Computed values

| Crystal | Symmetry | System | Theory | Result |
|---|---|---|---|---|
| In2Sn3Si2 | P1 | - | r2SCAN | crystal density 5.30 g/cm³; decomposition energy ΔEd (compound minus competing phases) 73 meV/atom; atomization energy per atom 3.34 eV atom⁻¹; density of states at the Fermi energy 0.24 per eV per atom |
| CuMoF5 | P-1 | start: HSE06 | DFT (HSE06) | HSE06 band gap before the G0W0 quasiparticle correction 2.18 eV |
| LuLaTe3 | Pnma, #62 | - | r2SCAN+rVV10 | ΔEf -1.72 eV atom⁻¹ |
| RhPd2 | R-3m | - | r2SCAN | calculated VBM–CBM gap 0.00 eV |